First-principles data

With r2SCAN, we obtain for Rh (metallic rhodium) (Fm3̄m, #225) (under equibiaxial tensile strain in the (100) plane, relaxed along the normal) (remark: run without spin, though a magnetic state lies lower at the highest stress) a mean in-plane true stress (at 0.8% biaxial strain) of 3.63 GPa, a mean in-plane true stress (at 2% biaxial strain) of 8.47 GPa, a mean in-plane true stress (at 4% biaxial strain) of 14.9 GPa and a mean in-plane true stress (at 6% biaxial strain) of 19.8 GPa. Calculations on the Al(111)/w-Al₀.₆₇Sc₀.₃₃N(0001)/Al(111) capacitor in short circuit (sharp-interface monodomain model, 6 cation planes, ordered supercell with zigzag minority-cation chains, Al (fcc, Fm-3m) strained to the film's in-plane cell) with PBEsol on r²SCAN+rVV10 geometries (remark: not checked against measurements; the film is so thin that its interfaces distort its middle; an electrode reconstructed) yield an out-of-plane electric field in the film (negative if it opposes the polarization) of 1.4 MV/cm. With r2SCAN, we obtain for an N dangling bond (back-bonded to two Si) near the nitrided SiO₂/Si(001) interface (1.9 Å into the amorphous SiO2 from interface 2, total charge 0, reaction: N-H + H′2 → N-H′ + HH′) (remark: one path at one site in one model; the same calculation in HSE06 missed its lab check) a forward barrier of 3.55 eV, a reverse barrier of 3.55 eV and a reaction energy (final less initial state) of 0.00 eV. With rev-vdW-DF2, we obtain for Nb in place of one Si atom 4.5 Å below the Si-terminated CoSi2(111) surface (remark: this method missed its lab check on pure metals; the thin clean slab is slightly more stable with its upper planes slid) a substitution energy (Nb taken from solid Nb, Si returned to solid Si) of 0.47 eV and a segregation energy (from the like site 6.1 Å deep, negative if this site is favored) of 0.02 eV. Calculations on the band of the N-C stretch of CH3 bonded to N (mixed with the C-C stretch of CH3 bonded to C; 2 modes per cell) at the reacting site after the step O-H* + O-Hf(NEtMe)3* → (O)2Hf(NEtMe)2* + HNEtMe (earlier: Hf(NEtMe)4 binds at O-H and loses NEtMe as HNEtMe) on a-SiO₂ terminated by OH at an areal density of 4.1 nm⁻² (A_cell = 1.5 nm²) with PBEsol (remark: such values missed their lab check in r2SCAN+rVV10; one small patch, and a learned potential made the glass; the product may have lower forms) yield a harmonic wavenumber (intensity-weighted mean) of 979 cm-1. With HSE06, we obtain for substitutional Er on the La site in A-lanthanum(III) oxide a distance from the Er atom to its nearest neighbour, O (charge +2) of 2.17 Å, a displacement of the Er atom from the lattice site (charge +2) of 0.35 Å, a distance from the Er atom to its nearest neighbour, O (charge 0) of 2.22 Å, a displacement of the Er atom from the lattice site (charge 0) of 0.12 Å, a distance from the Er atom to its nearest neighbour, O (charge -1) of 2.20 Å and a displacement of the Er atom from the lattice site (charge -1) of 0.12 Å. Calculations on the gas-phase reaction Al(CH3CH(CH3)O)(CH3)2 + Si(NH2)4 → Al(NHSi(NH2)3)(CH3)2 + CH3CH(CH3)OH (second reactant: a molecular model of an amino group; surface modeled: silicon nitride) with ωB97X-D3(BJ) yield an activation entropy at 298 K and 1 bar (from separated reactants, singlet path) of -200.5 J/(mol K) and a zero-point contribution to the activation enthalpy (from separated reactants, singlet path) of -2.3 kJ/mol. Calculations on the reaction MoO2Cl2 → MoO2Cl* + Cl* at a full inhibitor layer of ethanethiol (bound by EtSH → C2H5S* + ½ H2; 5.9 per nm²) on pristine Mo(110) (slab cell with a surface area of 1.54 nm²) with r²SCAN+rVV10 (remark: not checked against measurements) yield a reaction energy (from the separated reactants to the adsorbed products) of -2.04 eV.